First-principles data

When O interstitial in amorphous InGaZnO4 (cooling rate 270 K/ps) (at a site where it rests at charge 0 as a peroxide ion, with O bonded to Zn at 1.91 Å, Ga at 2.05 Å, and O bonded to Ga at 1.98 Å, Zn at 1.99 Å) is calculated with r2SCAN (remark: a learned potential made the glass; not checked against measurements, and a related check on crystals missed; the RPA puts such levels lower in energy; one site in one model), the transition level (0/2−) below Ec is 0.87 eV.